Calculated properties

[r²SCAN+rVV10] isolated slab with 8 metal-atom layers built from bulk ferroelectric Pca21 Hf0.5Zr0.5O2 in the (101) orientation, polar c axis, layer-by-layer Hf/Zr ordering, OH⁻ and H⁺ adsorbed on the positive and negative faces respectively, each at 2 per 37 Å² (remark: not checked against measurements): energy of the crystal that it was cut from relative to the bulk monoclinic (P21/c) phase = 38.7 meV per cation
[HSE06 on r²SCAN+rVV10 geometries] isolated slab with 6 metal-atom layers built from bulk ferroelectric Pca21 ZrO2 in the (100) orientation, polar c direction, relaxed lateral lattice parameters, as-cut area basis, both faces bare (remark: not checked against measurements): energy of the crystal that it was cut from relative to the bulk monoclinic (P21/c) phase = 62.7 meV per cation
[PBEsol on r²SCAN+rVV10 geometries] a free-standing (100) film of 8 cation layers cut from tetragonal (P42/nmc) HfO2, indexed on a 3.6 × 3.6 × 5.2 Å cell, with 2 × (O replaced by 2 F) on each face per 37 Å² cell (remark: not checked against measurements): energy of the crystal that it was cut from relative to the bulk monoclinic (P21/c) phase = 134.8 meV per cation